Crystal & Functional & Energy change from the start [eV] \\
\hline
Si: silicon with 1 F, 3 Si and 1 H added, in charge state +2, structure 7d4bfc & PBEsol & 0.06 \\